CaSnI4 (P2/m) / r2SCAN+rVV10 / E_exf 11.0 meV/Å² / exfoliation energy 64 meV atom⁻¹ / monolayer ionization potential 6.08 eV
Br2Cl2NbORb (C2, No. 5) / r2SCAN+rVV10 / E_exf 11.8 meV/Å² / exfoliation energy 51 meV atom⁻¹ / interlayer binding energy for an energetically more favourable stacking 13.3 meV/Å² / monolayer ionization potential 7.63 eV / single-layer electron affinity 5.27 eV
Br4CaPb (C2/m, No. 12) / r2SCAN+rVV10 / E_exf 10.2 meV/Å² / exfoliation energy 55 meV atom⁻¹ / interlayer binding energy for an energetically more favourable stacking 10.6 meV/Å²
Ca2ClMnO3 (P4/nmm, No. 129) / r2SCAN+U+rVV10 / E_exf 24.6 meV/Å² / exfoliation energy 24 meV atom⁻¹ / monolayer ionization potential 5.83 eV / single-layer electron affinity 4.35 eV
NbMoS4 (Pm) / r2SCAN+rVV10 / E_exf 24.8 meV/Å² / exfoliation energy 76 meV atom⁻¹ / monolayer ionization potential 6.30 eV / single-layer electron affinity 6.08 eV
AlPtSr2 (R3m, No. 160) / r2SCAN+rVV10 / E_exf 43.4 meV/Å² / exfoliation energy 176 meV atom⁻¹ / density of states D(EF) of the free-standing layer 1.07 per eV per atom / work function of the layer 2.73 eV / layer thickness between outermost atomic planes 4.01 Å
Ta2Te3 (P21/m, No. 11) / r2SCAN+rVV10 / E_exf 23.3 meV/Å² / exfoliation energy 85 meV atom⁻¹ / density of states D(EF) of the free-standing layer 0.25 per eV per atom / band overlap energy of an isolated layer 0.14 eV / work function of the layer 4.53 eV
ClHPa (R-3m, No. 166) / r2SCAN+rVV10 / E_exf 18.8 meV/Å² / exfoliation energy 32 meV atom⁻¹ / interlayer binding energy for an energetically more favourable stacking 19.1 meV/Å² / density of states D(EF) of the free-standing layer 0.64 per eV per atom / work function of the layer 4.77 eV
Ba4PN (P2/m) / r2SCAN+rVV10 / E_exf 41.7 meV/Å² / exfoliation energy 224 meV atom⁻¹ / density of states D(EF) of the free-standing layer 1.19 per eV per atom / work function of the layer 3.07 eV / layer thickness between outermost atomic planes 3.26 Å
AsBa8Pd2 (P-1, No. 2) / r2SCAN+rVV10 / E_exf 50.4 meV/Å² / exfoliation energy 289 meV atom⁻¹ / density of states D(EF) of the free-standing layer 0.67 per eV per atom / vacuum level difference between the two sides of the monolayer 0.06 eV / monolayer total magnetic moment 2.62 μB per formula unit
PdRhSr6 (C2/m, No. 12) / r2SCAN+rVV10 / E_exf 42.9 meV/Å² / exfoliation energy 280 meV atom⁻¹ / density of states D(EF) of the free-standing layer 0.36 per eV per atom / work function of the layer 2.48 eV / layer thickness between outermost atomic planes 3.92 Å
CScY (P21/m, No. 11) / r2SCAN+rVV10 / E_exf 120.2 meV/Å² / exfoliation energy 418 meV atom⁻¹ / interlayer binding energy for an energetically more favourable stacking 124.8 meV/Å² / density of states D(EF) of the free-standing layer 0.63 per eV per atom / work function of the layer 4.03 eV
Sn2SeS3 (Cm) / r2SCAN+rVV10 / E_exf 16.2 meV/Å² / exfoliation energy 64 meV atom⁻¹ / vacuum level difference between the two sides of the monolayer 0.18 eV
BRuSr (P4/nmm, No. 129) / r2SCAN+rVV10 / E_exf 60.7 meV/Å² / exfoliation energy 164 meV atom⁻¹ / density of states D(EF) of the free-standing layer 0.66 per eV per atom / work function of the layer 3.29 eV / layer thickness between outermost atomic planes 4.74 Å
K8PuO6 (R-3) / r2SCAN+rVV10 / E_exf 28.4 meV/Å² / exfoliation energy 69 meV atom⁻¹ / work function of the layer 2.53 eV / monolayer total magnetic moment 4 μB per formula unit
VS2 (vanadium(IV) sulfide) (P63/mmc, No. 194) / r2SCAN+rVV10 / E_exf 14.4 meV/Å² / exfoliation energy 44 meV atom⁻¹ / interlayer binding energy for an energetically more favourable stacking 22.0 meV/Å² / monolayer ionization potential 5.72 eV
BiGaCl (P-1) / r2SCAN+rVV10 / E_exf 15.0 meV/Å² / exfoliation energy 91 meV atom⁻¹ / exfoliation energy E_exf with the layer frozen at its bulk geometry 20.5 meV/Å² / monolayer ionization potential 5.07 eV
I4LiPu (P2/m, No. 10) / r2SCAN+rVV10 / E_exf 11.8 meV/Å² / exfoliation energy 65 meV atom⁻¹ / monolayer ionization potential 6.10 eV / single-layer electron affinity 5.09 eV
Cr2F12Mg (P-1, No. 2) / r2SCAN+U+rVV10 / E_exf 16.5 meV/Å² / exfoliation energy 24 meV atom⁻¹ / monolayer ionization potential 9.39 eV / single-layer electron affinity 8.46 eV
Mn(H2PO4)2·2H2O (P21/c, No. 14) / r2SCAN+U+rVV10 / E_exf 33.6 meV/Å² / exfoliation energy 71 meV atom⁻¹ / exfoliation energy E_exf with the layer frozen at its bulk geometry 62.9 meV/Å² / monolayer ionization potential 5.37 eV
TaSe2 (tantalum(IV) selenide) (P63/mmc, No. 194) / r2SCAN+rVV10 / E_exf 21.8 meV/Å² / exfoliation energy 75 meV atom⁻¹ / monolayer ionization potential 5.68 eV
AgSbCl6 (C2/m) / r2SCAN+rVV10 / E_exf 13.2 meV/Å² / exfoliation energy 63 meV atom⁻¹ / monolayer ionization potential 6.97 eV
Br6Li2Pd (P-31m, No. 162) / r2SCAN+rVV10 / E_exf 11.4 meV/Å² / exfoliation energy 46 meV atom⁻¹ / interlayer binding energy for an energetically more favourable stacking 13.7 meV/Å² / monolayer ionization potential 7.44 eV
Nb2S3Se (R-3m, No. 166) / r2SCAN+rVV10 / E_exf 22.0 meV/Å² / exfoliation energy 73 meV atom⁻¹ / interlayer binding energy for an energetically more favourable stacking 24.4 meV/Å² / density of states D(EF) of the free-standing layer 0.54 per eV per atom / work function of the layer 5.32 eV